r²SCAN on HSE06 geometries gives a vacant Ga site complexed with a substitutional Al impurity at the Ga site (Va_{Ga}–Al_{Ga}) in beta-gallium oxide (charge -1, spin 1, on the Ga site with 4 O at a mean 1.84 Å and the Ga site with 4 O at a mean 1.84 Å, about C2h symmetry, nucleus: Ga with 4 O at 1.82 to 1.88 Å, 3.23 Å from the atom with the most spin, mean of 4 alike) a nuclear quadrupole coupling constant (NQCC) of gallium-69 of 15.0 MHz and a Voronoi atomic spin population ρ of -0.001 electrons.
DD-PBE0 on HSE06 geometries gives a vacant Ga site complexed with a substitutional Si impurity at the Ga site (Va_{Ga}–Si_{Ga}) in wurtzite gallium nitride (charge +1, spin 3/2, about C1 symmetry, nucleus: Ga with 4 N at 1.93 to 1.94 Å, 1.94 Å from the atom with the most spin) (remark: a state with opposed spins is lower; the ground state is unsure) a nuclear quadrupole coupling constant (NQCC) of gallium-69 of 10.6 MHz and a Voronoi atomic spin population ρ of -0.002 electrons.
PBEsol on HSE06 geometries gives an O self-interstitial complexed with a substitutional Mg impurity at the Zn site (Oᵢ–Mg_{Zn}) in IGZO (space group P2/m, no. 10) (Ga and Zn ordered in rows, charge +1, spin 1/2, about Cs symmetry, nucleus: Ga with 5 O at 1.87 to 2.14 Å, 4.49 Å from the atom with the most spin, mean of 2 alike) a nuclear quadrupole coupling constant (NQCC) of gallium-69 of -8.97 MHz and a Voronoi atomic spin population ρ of 0.001 electrons.